Computed values

[r2SCAN meta-GGA] Sr₃Zn₂Al₄ in C2/m: single-crystal elastic constant C44 = 38.4 GPa, single-crystal elastic constant C55 = 23.1 GPa, single-crystal elastic constant C66 = 37.6 GPa, single-crystal elastic constant C15 = 1.9 GPa, single-crystal elastic constant C25 = -3.5 GPa, single-crystal elastic constant C35 = -8.4 GPa